First-principles data

## KUTiTe5 (Pmma)
r²SCAN+rVV10 results
mean Bader charge (K): 0.85 e
mean Bader charge (U): 1.68 e
mean Bader charge (Ti): 1.42 e
mean Bader charge (Te): -0.79 e

## CaLaNi2Ga4 (Amm2)
r²SCAN results
states at the Fermi level per eV per atom of its element (Ca 3d): 0.33
states at the Fermi level per eV per atom of its element (La 5d): 0.88
states at the Fermi level per eV per atom of its element (La 4f): 0.069
states at the Fermi level per eV per atom of its element (Ni 3d): 0.41
states at the Fermi level per eV per atom of its element (Ga 4s): 0.043
states at the Fermi level per eV per atom of its element (Ga 4p): 0.40